{"formula": "bixbyite In2O3", "case": "O self-interstitial (O_i), charge -1, spin 1/2, about C1 symmetry, nucleus: In with 7 O at 2.15 to 2.33 Å, 2.15 Å from the atom with the most spin", "xc": "DFT-HSE06", "remark": "this charge is never the stable one; the isotropic part lacks core polarization", "¹¹⁵In HFC tensor principal value closest to zero [MHz]": -165, "¹¹⁵In A-tensor principal component (middle in magnitude) [MHz]": -169, "largest-magnitude principal value of the ¹¹⁵In hyperfine tensor [MHz]": -178}
{"formula": "InGaZnO4", "sg": "P2/m, monoclinic", "case": "oxygen–zinc divacancy (Vac_O–Vac_Zn), Ga and Zn ordered in rows, charge +1, spin 1/2, on the O site with 2 Ga and 2 Zn at a mean 1.99 Å, about C1 symmetry, nucleus: In with 6 O at 2.13 to 2.21 Å, 2.21 Å from the atom with the most spin", "xc": "DFT-HSE06", "remark": "the isotropic part lacks core polarization", "¹¹⁵In HFC tensor principal value closest to zero [MHz]": -123, "¹¹⁵In A-tensor principal component (middle in magnitude) [MHz]": -124, "largest-magnitude principal value of the ¹¹⁵In hyperfine tensor [MHz]": -127}